rocksalt KI / hybrid DFT (HSE06) / calculated smallest direct gap 5.03 eV [experiment: band gap = 6.0 eV (rocksalt)]
ThGeO4 (I41/a) / hybrid DFT (HSE06) / calculated smallest direct gap 6.08 eV
tetragonal Mn2FeCl6 (P42/mnm) / PBE+U / calculated smallest direct gap 3.10 eV
Na6Pt3H10 (Fmmm) / hybrid DFT (HSE06) / calculated smallest direct gap 1.20 eV